With rVV10, we obtain for Sb substituting for Se (site 2 of 3) in Re2SSe3 (space group P-1) (1 in 18) an energy of substitution of 1.67 eV.
Calculations on magnesium incorporated on the scandium sublattice (Mg_Sc) (site 2 of 3) in Sc5Si6 (space group P2/m) (1 in every 20 substituted) with HSE yield an energy of substitution of 2.12 eV.